Simulation summary

Compound; System; Method; Remark; Result
an O vacancy with added N near the interface of amorphous SiO2 on amorphous InGaZnO4; 6.3 Å into the amorphous InGaZnO4 from interface 2; hybrid DFT (HSE06); "one site in one model; its depth differs with its charge; this method missed its lab check"; isotropic N-14 hyperfine coupling of the atom with the most spin (charge state +4) 36.9 MHz
N_O-H complex near the a-Al2O3/a-InGa3Zn2O8 interface; 6.3 Å into the amorphous InGa3Zn2O8 from interface 1; hybrid DFT (HSE06); "one site in one model; the passivant doesn't stay bonded at the defect; this method missed its lab check"; isotropic N-14 hyperfine coupling of the atom with the most spin (charge state +5) 42.5 MHz
(V_O + N) near the interface of amorphous SiO2 with overlying orthorhombic HfO2(100); 0.7 Å into the orthorhombic HfO2 from interface 1; hybrid DFT (HSE06); "one site in one model; this method missed its lab check"; isotropic N-14 hyperfine coupling of the atom with the most spin (charge state 0) 21.8 MHz